Simulation summary

Compound	Symmetry	Functional	Result
VOF3 (vanadyl trifluoride)	P2_1/c	r²SCAN	explicit (electron-phonon) part of the temperature derivative of the energy gap at 300 K -1.33 meV/K; electron-phonon zero-point renormalization of the band gap (fixed lattice) -995 meV; phonon-induced band gap shift at 300 K (fixed lattice, including zero-point motion) -1274 meV
Cd2SnGeAs4	I-4	r2SCAN+rVV10	pressure coefficient of the highest-frequency mode 6.5 cm-1/GPa; mode gamma of the highest-energy phonon 1.52; smallest Gruneisen parameter of phonon modes at 50 cm-1 and above -0.2; K 61 GPa